Calculated properties

Hf4Cr (space group I4/m) | DFT (LDA) | DOS within ~0.2 eV of E$_{F}$: 1.258 states/eV per atom
Y$_{4}$La (space group I4/m) | DFT-HSE06 | DOS within ~0.2 eV of E$_{F}$: 1.383 states/eV per atom